DFT results

When IrNi2Hf in P4/mmm is calculated with r2SCAN, the formation energy is -0.62 eV/atom.
We ran r2SCAN on IrRu2Ba3O9 in R-3m and found that its volume is 13.9 Å³/atom.
We ran PBEsol on a neutral N vacancy defect (v_N) in rock-salt titanium nitride in Fm-3m and found that its change of the net moment by a vacancy is 0.00 μB.
When Sr4NaB3N6 in Im-3m is calculated with r2SCAN, the shear modulus is 44 GPa and the Young's modulus is 111 GPa.
When GdNa3I2Br4 in C2 is calculated with r²SCAN+U ΔSCF, scaled to measurement, the estimated energy of Ce³⁺'s lowest 4f-5d absorption is 3.39 eV.
When YGd3O6 in R-3 is calculated with HSE06, the volume is 15.6 Å³/atom.
When La3BeScS7 in P63 is calculated with a calculation of effective masses (r²SCAN on HSE06's structure, without spin-orbit coupling), the electrons' distance to the next band at their edge is 1.14 eV, the holes' least distance to the next band, among the states near their edge is 0.00 eV, the hole mass in the lightest direction is 0.93 mₑ, the hole mass in the heaviest direction is 1.18 mₑ, the distance from the holes' edge to the other spin's is 0.00 eV and the holes' distance to the next band at their edge is 0.02 eV.
We ran the study of adsorption in HSE06+D4 (starting from r²SCAN's structures) on a (10-10)-oriented surface of Ni9Ca5As7 in P-6 (remark: on one of two sides that nearly tie) and found that its adsorption energy of CO by HSE06+D4 is -1.35 eV and its adsorption energy of H less that of CO by HSE06+D4 is 0.72 eV.
When strontium peroxide in Immm is calculated with r2SCAN, the computed band gap is 2.74 eV.
When the (0001) surface of Sb2Se3 in P-3m1 is calculated with r²SCAN+rVV10, the surface energy is 0.15 J/m2.
When Pd2AuSn2 in P3m1 is calculated with LDA, the bulk modulus is 137 GPa.
When a (211)-oriented surface of full-Heusler SnPt2Sc is calculated with r2SCAN, the work function is 4.03 eV.
We ran r2SCAN on a neutral O vacancy defect (v_O) in orthorhombic perovskite sodium tantalate in Pnma (O-rich conditions) and found that its formation energy is 6.44 eV.
We ran r²SCAN+U+rVV10 on Cr8Mg3CuF48 in P-1 and found that its formation energy is -2.50 eV/atom.
When a (110)-oriented surface of GaPt4Ni4 in I4/mmm is calculated with r2SCAN, the surface energy is 2.04 J/m2.
We ran DD-r²SCANH with spin-orbit coupling on La2Sr2O5 in Cmce and found that its excess of the least direct gap over the band gap by DD-r2SCANH is 0.02 eV.
When AlCuSeS in Cc is calculated with DD-r²SCANH with spin-orbit coupling, the excess of the least direct gap over the band gap by DD-r2SCANH is 0.00 eV.
When InSbSe in C2/m is calculated with r²SCAN+rVV10, the formation energy is -0.35 eV/atom.
When a (10-17)-oriented surface of Au6Pd in R-3m is calculated with the study of adsorption in HSE06 (starting from r²SCAN's structures), the adsorption energy of H by HSE06 is -0.094 eV.
When CrB-type molybdenum monoboride is calculated with RPA on RPBE's orbitals, for r²SCAN's lowest face, the surface energy by the RPA is 2.92 J/m².
We ran PBEsol on Ti4FeSb2 in I4/mcm and found that its volume is 17.9 Å³/atom.
We ran r²SCAN+rVV10 on Zr8O2N in P-3m1 and found that its elongation of the equilibrium shape is 1, its flatness of the equilibrium shape is 1.03, its share of the equilibrium shape on its main form of face is 36.8 %, its mean surface energy of the equilibrium shape is 1.77 J/m², its formation energy of a 5 nm particle is -1.158 eV per atom and its sphericity of the equilibrium shape is 0.94.
We ran PET-MAD on the (0001) surface of Ti2In2N in R-3m and found that its adsorption energy of whole H2O by a learned potential, which relaxed the structures is -0.29 eV.
When GaCuTi2 in P4/mmm is calculated with PBEsol, the net magnetic moment is 0.00 μB/atom.